According to DFT (r2SCAN), Heusler Fe2MnSi has a density ρ of 7.49 g/cm³, a decomposition energy ΔEd (compound minus competing phases) of 85 meV atom⁻¹, an energy of cohesion of 4.49 eV atom⁻¹ and a total density of states (TDOS) at EF of 0.58 per eV per atom.
According to DFT (r2SCAN), BaGa2GeS6 (P1) has a density ρ of 3.80 g/cm³, a decomposition energy ΔEd (compound minus competing phases) of -9 meV atom⁻¹ and an energy of cohesion of 4.04 eV atom⁻¹. Experimentally, BaGa2GeS6 (trigonal, R3) has a density of 3.902 g/cm³ (calculated from lattice parameters, X-ray).
According to DFT (r2SCAN), monoclinic F3 In2 (No. 14) has a density ρ of 4.97 g/cm³, a decomposition energy ΔEd (compound minus competing phases) of 81 meV atom⁻¹ and an energy of cohesion of 3.65 eV atom⁻¹.
At the DFT (r2SCAN) level, Sc2MgO (P63/mmc) shows a density ρ of 3.11 g/cm³, a decomposition energy ΔEd (compound minus competing phases) of 72 meV atom⁻¹, an energy of cohesion of 4.72 eV atom⁻¹ and a total density of states (TDOS) at EF of 0.66 per eV per atom.
At the r²SCAN+rVV10 level, Ag2HgSiTe2Se2 (C2) shows a density ρ of 6.44 g/cm³, a decomposition energy ΔEd (compound minus competing phases) of 67 meV atom⁻¹ and an energy of cohesion of 2.98 eV atom⁻¹.
At the DFT (r2SCAN) level, tetragonal Ag2 Be1 S4 Sn1 (No. 82) shows a density ρ of 4.62 g/cm³, a decomposition energy ΔEd (compound minus competing phases) of 2 meV atom⁻¹ and an energy of cohesion of 3.62 eV atom⁻¹.
At the r²SCAN+rVV10 level, monoclinic Ge1 La4 Sb1 Te2 (No. 10) shows a density ρ of 6.24 g/cm³, a decomposition energy ΔEd (compound minus competing phases) of 5 meV atom⁻¹, an energy of cohesion of 5.22 eV atom⁻¹ and a total density of states (TDOS) at EF of 0.29 per eV per atom.
At the DFT (r2SCAN) level, monoclinic B4 Co3 Fe1 (No. 6) shows a density ρ of 7.46 g/cm³, a decomposition energy ΔEd (compound minus competing phases) of 26 meV atom⁻¹, an energy of cohesion of 5.68 eV atom⁻¹ and a total density of states (TDOS) at EF of 0.28 per eV per atom.
According to DFT (r2SCAN), hexagonal Cu3 Sn1 (No. 194) has a density ρ of 9.15 g/cm³, a decomposition energy ΔEd (compound minus competing phases) of 26 meV atom⁻¹, an energy of cohesion of 3.71 eV atom⁻¹ and a total density of states (TDOS) at EF of 0.24 per eV per atom. Experiment gives Cu3 Sn1 (phase not stated) a density of 8.9 g/cm³ (298 K).
According to DFT (r2SCAN), tetragonal O6 Sn2 Ti1 (No. 136) has a density ρ of 6.10 g/cm³, a decomposition energy ΔEd (compound minus competing phases) of 33 meV atom⁻¹ and an energy of cohesion of 5.46 eV atom⁻¹.
According to DFT (PBEsol), cubic Np1 Pd7 (No. 225) has a density ρ of 13.09 g/cm³, a decomposition energy ΔEd (compound minus competing phases) of 14 meV atom⁻¹ and a total density of states (TDOS) at EF of 1.80 per eV per atom.
At the hybrid DFT (HSE06) level, SrSmCoO4 (I4mm) shows a density ρ of 7.10 g/cm³ and a decomposition energy ΔEd (compound minus competing phases) of 20 meV atom⁻¹.
At the DFT (r2SCAN) level, rhombohedral Ag3 Au2 Sn1 (No. 155) shows a density ρ of 12.65 g/cm³, a decomposition energy ΔEd (compound minus competing phases) of 50 meV atom⁻¹, an energy of cohesion of 3.15 eV atom⁻¹ and a total density of states (TDOS) at EF of 0.29 per eV per atom.
According to DFT (r2SCAN), Ruddlesden–Popper Ba3Sn2O7 has a density ρ of 6.81 g/cm³, a decomposition energy ΔEd (compound minus competing phases) of -1 meV atom⁻¹ and an energy of cohesion of 5.23 eV atom⁻¹.
According to r²SCAN+rVV10, Zn2SnGeP4 (I-4) has a density ρ of 4.40 g/cm³, a decomposition energy ΔEd (compound minus competing phases) of 7 meV atom⁻¹ and an energy of cohesion of 3.40 eV atom⁻¹.
At the DFT (r2SCAN) level, monoclinic As7 Ge4 In1 Rb2 (No. 8) shows a density ρ of 4.54 g/cm³, a decomposition energy ΔEd (compound minus competing phases) of 38 meV atom⁻¹, an energy of cohesion of 3.09 eV atom⁻¹ and a total density of states (TDOS) at EF of 0.08 per eV per atom.